Calculated properties

1. [Ca(NO3)(H2O)6]⁺(aq), dodecahedral, singlet, ligand bound by 2 O; ligand, in any protonation state: nitrate: ωB97M-V/SMD//B3LYP-D4 with 12 explicit outer waters total charge on the outer waters from IAO population analysis 0.43 e
2. a-In–Ga–Zn–O with cation ratio In:Ga:Zn = 2:1:1, O atom (bonded to 2 In and 1 Ga; 3.99 Å from the defect) at an O vacancy (charge +2; the missing O was bonded to 4 In; nearest metals In at 2.1 Å, In at 2.2 Å, In at 2.6 Å, In at 2.9 Å and In at 3.5 Å): HSE06 on r²SCAN geometries (remark: such values missed their lab check; a learned potential made the glass) nuclear quadrupole coupling constant C_Q of ¹⁷O 3.67 MHz
3. neutral Si–N hydrolysis of Si(OH)3-NHSiH3 (Si3N4 cluster model) in water, extra explicit H2O: 3, medium: pure water, mechanism: associative: LC-ωPBE-D3(BJ)/SMD//B3LYP-D4 (remark: this method missed its lab check; ωB97M-V's Si-N barriers are far below those from measured etch rates) Gibbs free energy barrier at 25 °C (largest rise from the reactants or any preceding minimum) 87.9 kJ/mol, log10 k (Eyring, per bond, k in s⁻¹, 25 °C, pure water) -2.6
4. reaction Ir(cod)Cp(g) + 13/2 N2H4(g) → Ir(s) + 13 HCN(g) + 15 H2(g), cod: 1,5-cyclooctadiene: ωB97M-V with measured sublimation enthalpies (remark: this method missed its lab check) reaction enthalpy ΔH at T = 298 K 10.92 eV
5. aqueous half-reaction [Mn(OH)(H2O)5]²⁺ + e⁻ ⇌ [Mn(OH)(H2O)5]⁺: ωB97M-V/SMD//B3LYP-D4 with no outer waters and a literature proton hydration energy (remark: this method missed its lab check; the method's mean absolute error on like measurements is 0.49 V) standard reduction potential vs. SHE 1.30 V
6. Cu2O(100) model of the Cu native oxide, with 5.6 bridging OH sites per nm², reaction RuCp2 → C10H9Ru* + H* (by C-H scission, and then H2O leaves to the gas, taking the surface's OH with it; RuCp2 = bis(cyclopentadienyl)ruthenium), simulation cell cross-section 1.43 nm²: rev-vdW-DF2//r²SCAN+rVV10 (remark: not checked against measurements) net reaction energy with reactants and products at infinite separation -0.22 eV
7. gallium nitride (GaN), substitutional Mo on the Ga site (Mo_Ga), spin magnetic moments of 0 and 1 μB in charge states +3 and +2, respectively: HISS (remark: such values missed their lab check) PL band width W(0 K) for electron capture by the +3 state 0.50 eV
8. XeF2 adsorption on the bare alpha-quartz SiO2(0001) slab capped by siloxane bridges, coverage 0.70 × 10¹⁴ cm⁻², molecular state: HSE06-D3//r²SCAN+rVV10 (remark: not checked against measurements) binding energy to the surface (negative if bound) -0.35 eV
9. polar orthorhombic (Pca21) ZrO2 with Ca on 3.12% of the cation sites and compensating vacancies on 1.56% of the O sites, coherent with the (001) plane of the polar phase at -2% biaxial strain, in its own most stable orientation, one SQS supercell (Zr31CaO63): HSE06 on r²SCAN+rVV10 geometries (remark: not checked against measurements) film energy relative to the polar orthorhombic phase (Pca2_1) film -21.6 meV per formula unit
10. aqueous cleavage of the Si-H bond of Si(OSiH3)3-H (a cluster model of silicon's native oxide) by water (helped by H3PO4), 1 M etchant, 3 more waters treated explicitly, associative channel: PBE0-D3(BJ)/SMD//B3LYP-D4 (remark: this method missed its lab check) G_rel of the reactant complex (RC) at 25 °C, with the infinitely separated reactants set to zero 34.2 kJ/mol, Gibbs energy of the addition intermediate at 25 °C measured from the isolated reactants 80.6 kJ/mol, ΔG(TS2) vs. separated reactants (Si-H breaks, 2 H transfers, 25 °C) 103.7 kJ/mol, G(product complex) − G(separated reactants) at 25 °C -53.9 kJ/mol
11. SiO2 on Si0.75Ge0.25(001) strained to Si, Si atom (bonded to 1 H at 1.46 Å, 1 O at 1.64 Å and 2 Si at 2.33 to 2.35 Å; 0.7 Å into the Si0.75Ge0.25 from the interface) in a stack: r²SCAN ΔSCF on HSE06 geometries (remark: atoms' shifts narrowly missed their lab check; one small model of the interface; the alloy is an ordered stand-in; the frozen core made Si's shifts 12% too large in test molecules) ΔEB(Si 2p) referenced to the average line position inside the Si0.75Ge0.25 0.95 eV
12. dissociation of adsorbed CCC to adsorbed C2 and C on the Si termination of PtSi(011) (cell with b < a < c): harmonic transition-state theory on optB88-vdW//rev-vdW-DF2 (remark: the same calculation in rev-vdW-DF2 missed its lab check on barriers; the surface itself rearranges; the barrier may be too low, as DFT didn't follow the whole path) log10 k_fwd (s⁻¹) at 200 °C -13.9, log10 k_fwd (s⁻¹) at 300 °C -9.1, log10 k_fwd (s⁻¹) at 400 °C -5.7
13. bare NiSi(010), in the setting Pnma, whose b is the shortest axis, C atom (bonded to H and 2 C; one of 2 alike) of intact adsorbed MgCp2, coverage 0.89 per nm²: PBEsol ΔSCF on r²SCAN+rVV10 geometries (remark: its lab check passed, but had no case like this; the thin slab distorts; the surface is metastable, as it has a lower form; partly dissociated, with a bond stretched by over 18%; at best metastable, as a reacted form is lower) binding energy Eb of the carbon 1s level with respect to the Fermi energy after calibration to one experimental line 284.42 eV
14. the gas-phase reaction Mo(acac)3 → Mo(CH3C(O)CHC(CH2)O)(acac)2 + H, acac: acetylacetonate: ωB97M(2)//PBE0-D3(BJ) (remark: not checked against measurements) reaction enthalpy at 298 K 347.5 kJ/mol
15. clean (001)-oriented C54 TiSi2 surface, C atom (bonded to 3 H and Ga) of intact adsorbed GaMe3, surface coverage 0.64 nm⁻²: r²SCAN ΔSCF on r²SCAN+rVV10 geometries (remark: not checked against measurements; the thin slab distorts; the surface is metastable, as it has a lower form; at best metastable, as a reacted form is lower) C 1s binding energy shift with respect to C bound to 3 H and one Ga in gaseous trimethylgallium after addition of the adsorbate-free substrate's work function -2.27 eV, initial-state part of the C 1s shift (relative to C bonded to 3 H and Ga in gaseous GaMe3, after adding the adsorbate-free surface's work function) -0.09 eV, final-state (screening) part of the C 1s shift (relative to C bonded to 3 H and Ga in gaseous GaMe3, after adding the adsorbate-free surface's work function) -2.18 eV
16. a-HfO2 with an OH site density of 6.7 sites/nm², reaction O-H* + HfCp(NMe2)3 → O-Hf(C5H5)(NMe2)2* + HNMe2 (HfCp(NMe2)3 = (cyclopentadienyl)tris(dimethylamido)hafnium) at a full inhibitor layer of ethanethiol (bound by EtSH + OH* → C2H5S* + H2O; 3.3 per nm²), less one molecule per cell,, simulation cell cross-section 1.19 nm²: rev-vdW-DF2//r²SCAN+rVV10 (remark: not checked against measurements; one patch of a glass that a learned potential made) net reaction energy with reactants and products at infinite separation -0.95 eV